According to rev-vdW-DF2, the band of the bend of OH bonded to Si (the 2nd highest in wavenumber of 3 such; 2 modes per cell) at the reacting site after the step Si-O-H* + HfCl4 → Si-O-HfCl3* + HCl (earlier: SiCl4 binds at O-H and loses Cl as HCl, then H2O replaces the grafted group's Cl with OH, releasing HCl (three times)) on α-cristobalite SiO2(101) with a single-silanol density of 4.9 nm⁻² (cell covering 1.6 square nanometres) (remark: such values missed their lab check in r2SCAN+rVV10; the product may have lower forms) has an intensity-weighted harmonic frequency ΣI_iω_i/ΣI_i of 1016 cm-1.
According to rev-vdW-DF2, the band of the scissor of PH2 bonded to Ge (one mode per cell) at the reacting site after the step PH3(g) → PH2* + H* (at two bonded surface atoms (bare Ge and bare Ge)) on otherwise H-saturated Si(110) surface (cell covering 1.3 square nanometres) (remark: the product may have lower forms) has a harmonic frequency of 1051 cm-1.
At the r2SCAN+rVV10 level, the band of the bend of OH bonded to two Hf (one mode per cell) at the reacting site after the step OH* + MeSO3H → O3SMe* + H2O on HfO2(-111) (monoclinic, hydroxylated, terminal OH 2.3/nm², bridging OH 2.3/nm²) (cell covering 1.3 square nanometres) (remark: such values missed their lab check in r2SCAN+rVV10; the product may have lower forms) shows a harmonic frequency of 760 cm-1 and a harmonic frequency with H replaced by D of 583 cm-1.